Computed values

r²SCAN predicts that a Si dangling bond (backed by two Si and one O) near the interface of SiO2 on Si(001) (1.2 Å into the Si from interface 1, total charge 0, reaction: Si• + HCl → Si-Cl + H) (remark: one path at one site in one model; the released atom ends up bonded, not free; an end point may not be fully relaxed; the path dips below its end; not checked against measurements) has an energy of the final state relative to the neutral dangling bond alone and HCl in the gas of -0.64 eV.
LC-ωPBE gives a Si DB backed by three Si atoms near the Si(001)/HfO2 interface (0.7 Å into the Si from interface 2, the lower (001) face of Si against HfO2, total charge 0, reaction: Si• + HCl → Si-Cl + H) (remark: one path at one site in one model; the bonds that change differ from those named; the released atom ends up bonded, not free; an end point may not be fully relaxed; the products have a lower arrangement; not checked against measurements) an energy of the final state relative to the neutral dangling bond alone and HCl in the gas of -0.59 eV.
LC-ωPBE gives the •Ga≡N3 defect near the interface of SiO2 on polar-face GaN (0.7 Å into the GaN from interface 1, the Ga face, (0001), of GaN against SiO2, total charge 0, reaction: among the atoms of Ga• + HCl, a step that breaks O-H and forms Ga-Cl) (remark: one path at one site in one model; an end point may not be fully relaxed; the end is hardly a minimum; the products have a lower arrangement; not checked against measurements) an energy of the final state relative to the neutral dangling bond alone and HCl in the gas of 0.76 eV.
HISS predicts that Si dangling bond with two Si and one O back bonds near the Si(001)/Al2O3 interface (0.6 Å into the Si from interface 1, the upper (001) face of Si against Al2O3, total charge 0, reaction: Si• + HCl → Si-Cl + H) (remark: one path at one site in one model; the released atom ends up bonded, not free; the products have a lower arrangement; not checked against measurements) has an energy of the final state relative to the neutral dangling bond alone and HCl in the gas of 0.45 eV.